Formula  Space group  System  Method  Smallest-magnitude principal value of the ¹⁷O hyperfine tensor [MHz]  Intermediate-magnitude principal value of the ¹⁷O hyperfine tensor [MHz]  ¹⁷O principal hyperfine coupling constant (largest in magnitude) [MHz]  Core-polarisation term of the isotropic ¹⁷O HFCC [MHz]
alpha-quartz SiO₂  P3₂21  defect pair of a N substitutional on O and an As substitutional on Si, charge +1, spin 1/2, about C1 symmetry, nucleus: O with 1 Si at 1.67 Å and 1 As at 1.68 Å, 2.78 Å from the atom with the most spin  DFT-HSE06  2.39  2.90  -9.00  2.69